First-principles data

compound; symmetry; theory; total magnetic moment per atom [Bohr magnetons per atom]
Na4 O3 Sn1; #9; r2SCAN+rVV10; 0.00